formula & symmetry & case & method & remark & result \\
\hline
CuScS$_2$ & R3m & - & DFT-r2SCAN & - & zero-frequency electronic refractive index (directional average) 3.009 \\
AgCuIn2Se2S2 & P1 & - & r²SCAN+rVV10+SOC & - & directionally averaged hole effective mass (harmonic mean) 0.232 mₑ; mixing energy relative to AgCuIn$_2$Se$_4$ and AgCuIn$_2$S$_4$ in the I$\bar{4}$ structure 1.063 meV per atom \\
monoclinic Ti2SSeTe2 & Pm & in the unit cell of Hf2SSeTe2 & r²SCAN+D3(BJ) & - & average nearest-neighbor distance 2.594 Å; avg. NN distance at the Ti site (6 neighbors) 2.677 Å \\
CaGe & Cmcm & +3% equibiaxial strain in (001) & DFT-r2SCAN & doubtful & mean Fermi velocity ⟨v$_F$⟩ 3.888 10⁵ m/s \\